First-principles data

Ca$_{3}$BiCuTi$_{3}$O$_{12}$ in P1 was studied in r²SCAN, where its magnetization M equals 0.0 μ_B/atom.
CsKIn$_{2}$F$_{6}$ in P2$_{1}$/m was studied in r2SCAN+rVV10, where its magnetization M equals 0.0 μ_B/atom.